[r²SCAN+rVV10] orthorhombic CsYZnTe₃ in Cmcm: calculated logarithmic volume derivative of the minimum direct bandgap = 1.01 eV, incompressibility K = 21.5 GPa
[r2SCAN] orthorhombic CuBSeS in I2₁2₁2₁: calculated logarithmic volume derivative of the minimum direct bandgap = 1.47 eV, incompressibility K = 109 GPa
[r2SCAN] terlinguaite (Hg₂OCl): calculated logarithmic volume derivative of the minimum direct bandgap = -2.69 eV, incompressibility K = 54.0 GPa
[r2SCAN] orthorhombic Mg₃Ta₂O₈ in Cmce: calculated logarithmic volume derivative of the minimum direct bandgap = -3.98 eV, incompressibility K = 112 GPa
[r²SCAN+U] monoclinic KMo₅O₁₃ in P2₁: calculated logarithmic volume derivative of the minimum direct bandgap = 4.33 eV, slope of ln(magnetic moment) vs. ln(volume) = 0.16, incompressibility K = 117 GPa
[r²SCAN+rVV10] orthorhombic C₄H₅N₂SCl in Cmcm: calculated logarithmic volume derivative of the minimum direct bandgap = 2.15 eV, incompressibility K = 13.7 GPa
[r2SCAN] Mg2InVO6 in R3: calculated logarithmic volume derivative of the minimum direct bandgap = -1.21 eV, incompressibility K = 154 GPa
[r²SCAN+rVV10] hexagonal La₃MgAlTe₇ in P6₃: calculated logarithmic volume derivative of the minimum direct bandgap = 0.38 eV, incompressibility K = 39.9 GPa
[r2SCAN] orthorhombic AgAl₁₁O₁₇ in Ama2: calculated logarithmic volume derivative of the minimum direct bandgap = -5.41 eV, incompressibility K = 161 GPa
[r2SCAN] triclinic Ag₆AuF₁₂ in P1̄: calculated logarithmic volume derivative of the minimum direct bandgap = 1.10 eV, slope of ln(magnetic moment) vs. ln(volume) = -1.78, incompressibility K = 43.5 GPa
[r²SCAN+rVV10] C5H15NO7P2 in P-1: calculated logarithmic volume derivative of the minimum direct bandgap = -3.27 eV, incompressibility K = 20.7 GPa
[r²SCAN+rVV10] cubic Zn₄Te₃Se in P4̄3m: calculated logarithmic volume derivative of the minimum direct bandgap = -3.21 eV, incompressibility K = 55.4 GPa
[r²SCAN+U] rhombohedral CoO in R3̄m: calculated logarithmic volume derivative of the minimum direct bandgap = 1.41 eV, slope of ln(magnetic moment) vs. ln(volume) = 0.12, incompressibility K = 194 GPa; vs experimental value: CoO (Fm-3m): bulk modulus = 180 GPa
[r2SCAN] Ag2PdSnF8 in P-1: calculated logarithmic volume derivative of the minimum direct bandgap = -0.85 eV, incompressibility K = 29.3 GPa
[r²SCAN+rVV10] orthorhombic Al₅Sb₃Te₃ in Pmm2: calculated logarithmic volume derivative of the minimum direct bandgap = 1.72 eV, incompressibility K = 41.3 GPa
[r2SCAN] NbMnCoAl in F-43m: calculated logarithmic volume derivative of the minimum direct bandgap = 0.64 eV, incompressibility K = 217 GPa